Calculated properties

At the r²SCAN level, La8Cu2Ag (C2/m) shows a formation enthalpy of -0.11 eV per atom.
At the r2SCAN+D4 level, MgHg2S3 (Cm) (Cm ordered phase) shows a formation enthalpy of -0.72 eV per atom.
According to vdW-DF, Ni3Li (I4/mmm) (remark: doubtful: it includes the strain energy of another functional's geometry) has a formation enthalpy of 0.03 eV per atom.
At the r²SCAN level, K2ScTlCl6 (R3) (ordering with R3 symmetry, 80% of pairs unlike) shows a formation enthalpy of -2.12 eV per atom.
At the PBEsol level, Co3Pd2Ge3 (P3m1) shows a formation enthalpy of -0.06 eV per atom.
At the SOGGA11 level, Zr3AlP (Cmcm) shows a formation enthalpy of -0.90 eV per atom.
At the mBEEF level, TiFeNiZn (F-43m) shows a formation enthalpy of -0.28 eV per atom.
According to SCAN, NiGa2P3 (Cm) has a formation enthalpy of -0.24 eV per atom.
According to WC, TiMoTaC3 (C2/c) (remark: doubtful: it includes the strain energy of another functional's geometry) has a formation enthalpy of -0.58 eV per atom.
At the SevenNet-0+D3(BJ) (machine-learned potential) level, CsCdCO3H (P-6m2) (remark: doubtful: it relaxed to a cell whose proportions differ from the given one's by over 8%) shows a formation enthalpy of -1.12 eV per atom.
According to r²SCAN, ZrCuGa (P6_3/mmc) has a formation enthalpy of -0.49 eV per atom.
According to r²SCAN, NbSi5C6 (P-4m2) has a formation enthalpy of -0.17 eV per atom.